CH3C(O)CHCHCHC* → CH2C(O)CHCHCHC* + H* on Rh(211) by RPBE//rev-vdW-DF2 => activation barrier relative to the adsorbed reactant 1.15 eV